First-principles data

DD-r2SCAN predicts that Ba on Hf's site next to Ti on Hf's site in monoclinic HfO2 in P21/c (in its lowest form at each charge) (remark: not checked against measurements) has a relaxation volume of the defect with charge -3, electron chemical potential at the VBM of 22.8 Å³ and a relaxation volume of the defect with charge -3, electron chemical potential at the CBM of 19.0 Å³.
DD-r2SCAN predicts that a defect pair of Zn substituting for Ga and Zn substituting for Ga (Zn_Ga–Zn_Ga) in β-Ga2O3 in C2/m, monoclinic (in its lowest form at each charge) (remark: the pair may not be bound; not checked against measurements) has a relaxation volume of the defect with charge -2, electron chemical potential at the VBM of 6.1 Å³, a relaxation volume of the defect with charge -2, electron chemical potential at the CBM of -8.3 Å³, a strain derivative of the defect formation energy, dE_f/dε, for biaxial tension in the (001) plane, q = -2, E_F at the VBM of -110 meV/% and a slope of defect formation energy vs. tensile strain, uniaxial stress along [100], charge -2, Fermi level at the valence band edge of -26 meV/%.